Calculated properties

Q: What does HSE06 give for Rh4Pt(1 0 1) in I4/m, tetragonal (9.7 Å thick film)?
A: The DOS within ~0.2 eV of EF is 0.919 states/eV per atom.

Task: estimate the HSE06 result for MnPt6Zn5(0 1 0) in Cmmm, orthorhombic (6.0 Å thick film) (remark: not the ground state).
Answer: net magnetic moment μ 0.40 μB per atom

Task: estimate the EAM (force field) result for TiTa5NiPt in Pmm2, orthorhombic.
Answer: bulk modulus 145 GPa

Q: What does r2SCAN+rVV10 give for the (110) surface of CaNi2In2 in C2/m (11.1 Å film)?
A: The DOS within ~0.2 eV of EF is 0.642 states/eV per atom.